formula & theory & remark & formation energy (against CH4(g) and H2(g)) [eV] \\
\hline
CCH2CHC adsorbed on Ru(0001) & RPBE//rev-vdW-DF2 & the same calculation in rev-vdW-DF2 missed its lab check & 4.62 \\